| Crystal | Symmetry | System | Method | Remark | Result | experimental value |
|---|---|---|---|---|---|---|
| In6ScTh | Fm-3m | - | r²SCAN+rVV10 | - | D_calc 8.17 g/cm³; decomposition energy ΔE_d (compound minus competing phases) 39 meV per atom; E_coh 3.71 eV atom⁻¹; DOS at the Fermi level 0.42 per eV per atom | - |
| Sn2Bi2Te5 | P-3m1 | - | DFT (r2SCAN) | - | ΔH_f -0.27 eV atom⁻¹ | - |
| β-silver iodide | P6_3mc | - | r²SCAN+rVV10 | - | ΔH_f -0.24 eV atom⁻¹ | formation enthalpy = -14.9 kcal/mol, or -0.323 eV/atom (hexagonal) |
| RhPS | P2_13 | - | r²SCAN, of the electrons alone | - | index of refraction 3.957; birefringence magnitude 0.000 | - |
| Lu2CuSi3 | Imm2 | - | DFT (PBEsol) | - | λ × mean-squared phonon energy 177 meV²; electron-phonon-coupling-weighted log-average phonon energy 16.6 meV | - |
| ThBe2F8 | I-4m2 | - | DFT (r2SCAN) | - | volume 13.5 Å^3/atom | - |
| BiLiSe2 | R-3m | - | r²SCAN+rVV10 | without LO-TO splitting | top zone-centre optical mode 233 cm-1 | - |
| K3Na3NO2Br5 | P1 | - | DFT (r2SCAN) | - | magnetization M 0.00 μB/atom | - |
| Ir2ZnAl | P4/mmm | - | DFT (r2SCAN) | - | ΔH_f -0.66 eV atom⁻¹ | - |
| LuB3O6 | Ibam | - | r²SCAN, of the electrons alone, at long wavelengths | - | birefringence magnitude 0.034; index of refraction 1.765 | - |
| BaNb7O9 | P4/mmm | - | DFT (r2SCAN) | - | magnetization M 0.00 μB/atom | - |
| Rh6HfSi3P | P-6m2 | - | DFT (r2SCAN) | - | ΔH_f -0.92 eV atom⁻¹ | - |
| cesium tantalate | P4mm | - | hybrid DFT (HSE06) | - | theoretical energy band gap 3.88 eV | - |
| lead chloride iodide | Pnma | temperature: 300, bands: hse06, carriers: holes, doping: 19 | phonons at Γ and the response to a field (r²SCAN+rVV10) | - | AMSET input static dielectric constant ε_0 67.9; polar phonon effective energy ħω_eff 17 meV | - |
| PdZrHfH2 | I4mm | - | DFT (r2SCAN) | - | theoretical energy band gap 0.00 eV | - |
| Bi2OS2 | P4/nmm | - | r²SCAN+rVV10 | - | electron effective mass m* 0.25 mₑ | - |